Computed values

Q: What does ωB97X-D3(BJ) give for gaseous TeBr(NH2)⁺ (doublet, cation of: amidobromotellurium)?
A: The Te–Br distance is 2.390 Å, the Te–N distance is 1.926 Å and the ∠Br–Te–N is 97 deg.